First-principles data

HSE06 gives Co3RhO6 (R3) (temperature: 300) a largest principal value of the lattice thermal conductivity tensor at 300 K (HSE06, phonon BTE) of 76.13 W/m·K, an average lattice thermal conductivity without isotope scattering at 300 K from the Boltzmann transport equation using HSE06 of 71.04 W/m·K, a 4ph share of the total scattering rate of heat-carrying phonons at 300 K (HSE06 phonon BTE) of 1.0 %, a κ-weighted median phonon MFP (HSE06, BTE, 300 K) of 181.0 nm, a lattice thermal conductivity along the a axis at 300 K from the Boltzmann transport equation with HSE06 of 68.42 W/m·K and a κ_ph,b (300 K, HSE06 BTE) of 68.42 W/m·K.

Boltzmann equation in r²SCAN+U gives monoclinic CuHg3O4 (C2/c) (temperature: 300) (remark: without scattering by spins) a κ_l,avg at T = 300 K from r²SCAN+U of 2.17 W/m·K, a κ_lat along the lowest-conductivity axis (T = 300 K, BTE, r²SCAN+U) of 2.03 W/m·K and a κ_L,max/κ_L,min at 300 K from the r²SCAN+U phonon BTE of 1.22.

r2SCAN gives tetragonal Sn(BF4)2 (I-4) a ¹¹⁹Sn Mössbauer quadrupole splitting ΔE_Q of 0.09 mm/s.

r2SCAN gives orthorhombic CaPtSn2O6 (Cmmm) (temperature: 300) (remark: without scattering by electrons) a lattice thermal conductivity along the most conductive direction at 300 K (BTE, r2SCAN) of 20.50 W/m·K, an average LTC at 300 K excluding isotope scattering, from r2SCAN Boltzmann transport calculations of 19.23 W/m·K, an aa component of the lattice thermal conductivity tensor at 300 K (BTE with r2SCAN force constants) of 20.50 W/m·K, a κ_L along b at 300 K (r2SCAN, phonon BTE) of 15.94 W/m·K and a κ_L along c at 300 K (r2SCAN-BTE) of 20.33 W/m·K.

r²SCAN+U gives tetragonal CuMg4O5 (I4/m) a ρ_calc of 4.29 g/cm³ and a formation energy with respect to competing phases of 40 meV/atom.

r2SCAN predicts that rhombohedral Sm6CrO12 (R-3) has a K_0 of 146 GPa.

r2SCAN predicts that orthorhombic Be2VN3 (Cmc21) has a ΔH_f of -1.09 eV per atom.

r2SCAN predicts that Be12SiB6 (Pmm2) has an optical transmission window width above the lowest-energy plasmon of 0.00 eV, a width of the photon-energy range with indefinite permittivity of 0.00 eV, a C*_ab of 49, a CIE 1976 lightness (L*) of 51, an a* value of 49 and a b* value of -4.

r2SCAN gives tetragonal YCo2Si2 (I4/mmm) a ΔH_f of -0.76 eV per atom.

r2SCAN gives hexagonal Ho3Sc2Al4 (P63/mcm) a ΔH_f of -0.38 eV per atom.

r2SCAN gives orthorhombic Ru2Al4Si (Pnma) a K_0 of 147 GPa.

r2SCAN predicts that UNi2Si2 (I4/mmm) has an average interband ε_2 from 800 to 2500 nm of 36.0, an average C_abs/V of a small sphere in water (λ = 700–1350 nm) of 5.1 μm² per μm³ and an average C_abs/V of a small sphere in water (λ = 400–700 nm) of 19.1 μm² per μm³.

r²SCAN's bands fitted to HSE06's (with spin-orbit coupling) predicts that ZnAs2 (P21/c) has a bandgap of the input band structure (HSE06 with SOC) of 0.91 eV.

r2SCAN predicts that monoclinic LiAg3Si2P4 (C2) has a volume per atom of 18.2 Å³/atom.

r2SCAN gives Nb4RuGe3 (I4/mcm) a volume per atom of 16.1 Å³/atom.

r2SCAN gives rhombohedral Li3Sr2InO4 (R3m) a K_0 of 47 GPa.

r2SCAN gives tetragonal Ti5CN4 (I4/m) a ΔH_f of -1.77 eV per atom.

r2SCAN gives monoclinic PbGa2Al2O7 (C2/c) a magnetic moment per atom of 0.00 μB/atom.

HSE06 predicts that monoclinic Al2TiO5 (Cm) has a calculated min. direct gap of 5.11 eV, a ρ_calc of 3.85 g/cm³ and a formation energy with respect to competing phases of 107 meV/atom. Measurements on Al2TiO5 (Cmcm) find a density of 3.77 g/cm³ (theoretical density).

r²SCAN+rVV10 predicts that monoclinic GeSiB5 (C2/m) has a shear modulus of 142 GPa and a Young's modulus (Y) of 331 GPa.

r2SCAN predicts that the (110) surface plane of orthorhombic Be4AlPSe4 (Cmc21) has a VBM depth below vacuum of 6.07 eV.

r²SCAN+U gives triclinic Ca4CrIrV2O12 (P-1) a min. optical phonon freq. of 113 cm-1.

r2SCAN gives rhombohedral Ca2P (R-3m) a K_0 of 21 GPa.

r²SCAN+rVV10 gives the (001) surface plane of tetragonal Al4GeTe (P4/nmm) a workfunction of 4.12 eV.

r2SCAN predicts that triclinic Bi7Pt10O24 (P1) has a ΔH_f of -0.88 eV per atom.

r2SCAN gives tetragonal LiNiRhSb (P4/nmm) a volume per atom of 13.8 Å³/atom.

HSE06 gives orthorhombic Sb4B2O9 (Pmmn) (remark: without LO-TO splitting) a highest Γ-point phonon frequency of 1457 cm-1.

r2SCAN gives TaReB (Ima2) a calculated band gap E_g of 0.00 eV.

r2SCAN gives the (11-20) surface plane of rhombohedral GaAl3As4 (R3m) a VBM depth below vacuum of 5.50 eV.

r²SCAN+D4 predicts that Y3C2 (P-3m1) has a ΔH_f of -0.43 eV per atom.

r2SCAN gives the (0001) surface of SrCdSn2O6 (R-3) a VBM depth below vacuum of 6.45 eV.

r2SCAN gives the (001) surface of Hf2N2Te (Immm) a VBM depth below vacuum of 5.66 eV.